First-principles data

The (0001) surface of RhBi2 [P31m] (sites: 1) was studied in RPA, on RPBE's structures, where its adsorption energy of OH in the random phase approximation equals 0.68 eV, its adsorption energy of OOH in the random phase approximation equals 3.84 eV and its RPA adsorption energy difference (OH minus OOH) equals -3.16 eV.